First-principles data

(0001)-oriented α-Al₂O₃ with its surface hydroxylated to 15.3 bridging OH per nm², surface Al atom (bonded to 5 O; 1.4 Å below the adsorbate-free surface's top heavy atom) beside intact adsorbed MoOCl4, coverage 0.73 × 10¹⁴ cm⁻² by r2SCAN ΔSCF on r2SCAN+rVV10 geometries (remark: its lab check passed, but had no case like this; its calibration, in a metal, may not carry over; a bond of the surface opens) -> core-level Al 2p3/2 binding energy (from the vacuum level of the adsorbate-free surface, calibrated to one measured line) 77.95 eV